compound, functional, remark, barrier for exchange with a surface atom [eV]
Mo monomer on Cu(100) with a quarter of the first-layer atoms replaced by Mn, PBEsol, not checked against measurements; a lower route may have been missed; functionals disagree on its spin; the added element's arrangement is assumed, 0.818